First-principles data

crystal; symmetry; method; remark; result
MgPt4Ni4; I4/mmm; EAM (force field); -; "shear modulus (VRH average) 50.80 GPa; VRH Young's modulus 139.3 GPa; elastic tensor component C11 257.2 GPa; elastic tensor component C12 131.5 GPa; elastic tensor component C13 164.3 GPa; elastic tensor component C33 192.7 GPa"
IrRh3Cu3; P63/m; PET-MAD-S 1.6 (machine-learned potential); -; "shear modulus (VRH average) 78.73 GPa; VRH Young's modulus 209.7 GPa; elastic tensor component C11 324.8 GPa; elastic tensor component C12 164.3 GPa; elastic tensor component C13 132.6 GPa; elastic tensor component C33 364.1 GPa"
intermetallic TiNbMo4Ru2; #166; PET-MAD-S 1.6 (machine-learned potential); -; "shear modulus (VRH average) 79.70 GPa; VRH Young's modulus 210.1 GPa; elastic tensor component C11 296.5 GPa; elastic tensor component C12 137.9 GPa; elastic tensor component C13 143.2 GPa; elastic tensor component C33 292.0 GPa"
barium indium arsenide (Ba3In2As4); #12; SevenNet-0 (machine-learned potential); -; "shear modulus (VRH average) 7.94 GPa; VRH Young's modulus 21.62 GPa; isotropic Poisson ratio (VRH) 0.362; aggregate compressional wave velocity V_P 2.612 km s⁻¹; aggregate shear-wave velocity V_S 1.216 km s⁻¹; Θ_D (elastic) 128.0 K"
intermetallic Nb2VCr; #5; PET-OMat-S (machine-learned potential); doubtful; "shear modulus (VRH average) 19.27 GPa; VRH Young's modulus 55.84 GPa; energy relative to the composition-weighted average of V3Cr and Nb3Cr in their Immm forms 28.91 meV atom⁻¹; isotropic Poisson ratio (VRH) 0.449; aggregate compressional wave velocity V_P 5.171 km s⁻¹; aggregate shear-wave velocity V_S 1.577 km s⁻¹"
sodium lithium actinium phosphide (NaLi2AcP2); #164; PET-OMat-S (machine-learned potential); -; "shear modulus (VRH average) 39.84 GPa; VRH Young's modulus 93.69 GPa; elastic tensor component C11 105.8 GPa; elastic tensor component C12 23.74 GPa; elastic tensor component C13 23.01 GPa; elastic tensor component C33 84.63 GPa"
magnesium cadmium zinc telluride (MgCdZnTe3); #5; PET-OMat-S (machine-learned potential); -; "shear modulus (VRH average) 15.06 GPa; VRH Young's modulus 39.78 GPa; isotropic Poisson ratio (VRH) 0.320; aggregate compressional wave velocity V_P 3.430 km s⁻¹; aggregate shear-wave velocity V_S 1.763 km s⁻¹; Θ_D (elastic) 182.5 K"
magnesium zinc cobalt fluoride (Mg2ZnCoF8); #2; MACE-MPA-0 (machine-learned potential); -; "shear modulus (VRH average) 44.79 GPa; VRH Young's modulus 116.0 GPa; highest Gamma-point phonon wavenumber of the calculated cell 482.2 cm^-1; energy relative to the composition-weighted average of Mg3CoF8 and Zn3CoF8 in their C2/m forms -1.246 meV atom⁻¹; isotropic Poisson ratio (VRH) 0.295; aggregate compressional wave velocity V_P 6.375 km s⁻¹"
intermetallic Mo2Ni11PdZn2; #139; PET-OMat-S (machine-learned potential); -; "shear modulus (VRH average) 85.31 GPa; VRH Young's modulus 223.0 GPa; highest Gamma-point phonon wavenumber of the calculated cell 279.4 cm^-1; energy relative to the composition-weighted average of MoPd6Zn and MoNi6Zn in their P4/mmm forms 40.49 meV atom⁻¹; isotropic Poisson ratio (VRH) 0.307; aggregate compressional wave velocity V_P 5.716 km s⁻¹"
intermetallic WPd4; #87; PET-OMat-S (machine-learned potential); -; "shear modulus (VRH average) 79.05 GPa; VRH Young's modulus 209.8 GPa; elastic tensor component C11 284.5 GPa; elastic tensor component C12 134.5 GPa; elastic tensor component C13 178.3 GPa; elastic tensor component C33 269.1 GPa"
niobium vanadium indium carbide (NbVInC); #164; PET-OMAD-S (machine-learned potential); -; "shear modulus (VRH average) 89.08 GPa; VRH Young's modulus 222.5 GPa; elastic tensor component C11 259.6 GPa; elastic tensor component C12 80.05 GPa; elastic tensor component C13 98.55 GPa; elastic tensor component C33 257.9 GPa"
Ba2CN2Br2; #12; PET-MAD-S 1.6 (machine-learned potential); -; "shear modulus (VRH average) 11.87 GPa; VRH Young's modulus 31.99 GPa; isotropic Poisson ratio (VRH) 0.347; aggregate compressional wave velocity V_P 3.471 km s⁻¹; aggregate shear-wave velocity V_S 1.681 km s⁻¹; Θ_D (elastic) 188.0 K"